r2SCAN meta-GGA run on hexagonal Ba1 Co2 Ge1 (space group P6_3/mmc) finished: magnetization M = 0.83 μB/atom
HSE06 hybrid DFT run on LaRh2Ga2 (space group P4/nmm) finished: near-Fermi-level density of states (DOS, window half-width ≈ 0.2 eV) = 0.404 states/eV per atom
TASK run on monoclinic Ba1 Cd2 Cs2 Se4 (space group C2/m) finished: calculated minimum vertical band gap = 2.985 eV
HISS run on monoclinic Bi2 Cu4 In1 Ni5 (space group Cm) finished: calculated band gap E_g = 0.00 eV
r2SCAN meta-GGA run on A15 V3Si (space group Pm-3n), -1% uniaxial deformation along [110] finished: near-Fermi-level density of states (DOS, window half-width ≈ 0.2 eV) = 1.381 states/eV per atom, E(ε) − E(0) = -0.297 meV per atom, uniaxial stress (tension positive) = -1.074 GPa
GGA-PBEsol run on monoclinic Fe2 Ga3 In1 Se8 (space group C2), FM finished: ΔE_f = -0.39 eV/atom
HSE06 hybrid DFT run on A15 V3Co, [001] axis strained by -3%, remaining dimensions unchanged finished: calculated band gap E_g = 0.00 eV
PET-OMat-S (machine-learned potential) run on rhombohedral Ag7 F31 Zr6 (space group R-3), -1% uniaxial deformation along [11-20] finished: E(ε) − E(0) = 0.309 meV per atom, uniaxial stress (tension positive) = -0.757 GPa